DFT results

compound  symmetry  case  method  result
TiS2  R-3m  interstitial H  r2SCAN+rVV10 with HSE06 band edges  transition level ε(+1/0) measured from the VBM 0.65 eV; donor ionization energy (+1/0) 0.00 eV
scandium chromium silicide (Sc2Cr4Si5)  Ibam  neutral missing silicon atom, Wyckoff 8j, x = 0.08, y = 0.56, z = 0, silicon-rich growth  r2SCAN  E_f 1.77 eV